Simulation summary

Task: estimate the r2SCAN result for grain boundary diffusion of C along the Σ5 (210)[001] symmetric tilt grain boundary in fcc Rh (remark: this method missed its lab check).
Answer: energy barrier for interstitial carbon migration parallel to [001] 1.14 eV and energy barrier for interstitial carbon migration parallel to [1-20] 1.43 eV